## orthorhombic Si2CN4 (space group Aea2), Cd(C) center
r2SCAN results
number of unpaired electrons (q = +3): 1
number of unpaired electrons (q = +2): 0.0
number of unpaired electrons (q = 0): 0.0
number of unpaired electrons (q = -2): 0.0
on-site magnetic moment of Cd in the +3 charge state, integrated over the PAW sphere: 0.08 μB

## triclinic ordered GeSe0.75S0.25 (space group P-1), Cr(Ge) center, ordered alloy, 2i site coordinated by 1 S and 2 Se, mean distance 2.53 Å
r²SCAN+rVV10 results
number of unpaired electrons (q = +1): 3
number of unpaired electrons (q = 0): 4
number of unpaired electrons (q = -1): 5
on-site magnetic moment of Cr in the +1 charge state, integrated over the PAW sphere: 2.97 μB
on-site magnetic moment of Cr in the 0 charge state, integrated over the PAW sphere: 3.37 μB
on-site magnetic moment of Cr in the -1 charge state, integrated over the PAW sphere: 3.57 μB